DFT results

beta-Ga2O3 (010) (clean surface), F atom (in F4Mo; bonded to Mo; F-Mo 1.83 Å) of reacted MoF6 (split into F4Mo (on Ga and O) and 2 × F (on Ga)), coverage 0.73 per nm² by r2SCAN+rVV10 (remark: the surface is metastable, as it has a lower form; other products may be lower) -> vertical offset Δz from the highest non-H atom of the pre-adsorption surface 3.2 Å